We ran r2SCAN on Ga5P3Se3 (Pmm2) (at 300 K) and found that its lattice thermal conductivity along the a axis within a single 100 nm grain is 9.8 W m-1 K-1, its b-axis lattice thermal conductivity of a single 100 nm grain is 3.5 W m-1 K-1 and its c-axis lattice thermal conductivity of a single 100 nm grain is 4.6 W m-1 K-1.
When electrons in KH (Fm-3m) is calculated with r2SCAN+SOC, the maximum power factor divided by relaxation time at 300 K is 13 ×10¹⁰ W/(m K² s), the maximum power factor divided by relaxation time at 600 K is 37 ×10¹⁰ W/(m K² s) and the maximum power factor divided by relaxation time at 900 K is 67 ×10¹⁰ W/(m K² s).
We ran r2SCAN on π-phase Al<sub>9</sub>FeMg<sub>3</sub>Si<sub>5</sub> and found that its temperature coefficient of resistivity at 300 K is 0.39 % per K, its ρ(77 K) is 6.3 μΩ-cm, its electrical resistivity ρ at 300 K of a 8 nm wire oriented along the most favourable of the three axes is 79 μΩ-cm, its current-weighted MFP at 300 K is 6.6 nm, its τ<sub>Drude</sub> (300 K) is 10 fs and its electronic contribution to the thermal conductivity at 300 K (Wiedemann–Franz law) is 15 W m-1 K-1.
We ran r2SCAN on BNaO<sub>2</sub> (R-3c) and found that its distance between the nearest boron and oxygen atoms is 1.31 Å and its distance between the nearest sodium and oxygen atoms is 2.44 Å.